We ran PBEsol on a neutral Pd vacancy in SrZrPd2 (P4/mmm) (32-atom cell, from the pure elements) and found that its E_f is 2.0 eV.